First-principles data

HSE06 on r2SCAN+rVV10 geometries run on 5-layer stack of WS2 in AbA CaC AcA BaB AbA stacking, sites labeled bottom to top, uppercase for anions and lowercase for cations (remark: not checked against measurements) finished: V_2 − V_1 (mean electrostatic potential at each layer's atoms, layers numbered from the bottom) = 54.3 mV, V_3 − V_2 (mean electrostatic potential at each layer's atoms, layers numbered from the bottom) = 0.5 mV, V_4 − V_3 (mean electrostatic potential at each layer's atoms, layers numbered from the bottom) = 49.2 mV, V_5 − V_4 (mean electrostatic potential at each layer's atoms, layers numbered from the bottom) = -6.4 mV
rev-vdW-DF2 with spin-orbit coupling run on 5-layer stack of WSe2 in AbA CaC BcB CbC BaB stacking, sites labeled bottom to top, uppercase for anions and lowercase for cations (remark: not checked against measurements) finished: V_2 − V_1 (mean electrostatic potential at each layer's atoms, layers numbered from the bottom) = 61.2 mV, V_3 − V_2 (mean electrostatic potential at each layer's atoms, layers numbered from the bottom) = 51.8 mV, V_4 − V_3 (mean electrostatic potential at each layer's atoms, layers numbered from the bottom) = -0.1 mV, V_5 − V_4 (mean electrostatic potential at each layer's atoms, layers numbered from the bottom) = -60.1 mV
LDA run on a 4-layer stack of GaSe in AbbA BccB CaaC AbbA stacking, sites lettered from the bottom, anions in capitals (remark: not checked against measurements) finished: V_2 − V_1 (mean electrostatic potential at each layer's atoms, layers numbered from the bottom) = -21.2 mV, V_3 − V_2 (mean electrostatic potential at each layer's atoms, layers numbered from the bottom) = -30.2 mV, V_4 − V_3 (mean electrostatic potential at each layer's atoms, layers numbered from the bottom) = -41.1 mV
rev-vdW-DF2 run on a 5-layer stack of BN in Ab Ca Ab Bc Ca stacking, sites lettered from the bottom, anions in capitals (remark: not checked against measurements) finished: V_2 − V_1 (mean electrostatic potential at each layer's atoms, layers numbered from the bottom) = -102.9 mV, V_3 − V_2 (mean electrostatic potential at each layer's atoms, layers numbered from the bottom) = 137.7 mV, V_4 − V_3 (mean electrostatic potential at each layer's atoms, layers numbered from the bottom) = 140.2 mV, V_5 − V_4 (mean electrostatic potential at each layer's atoms, layers numbered from the bottom) = 108.1 mV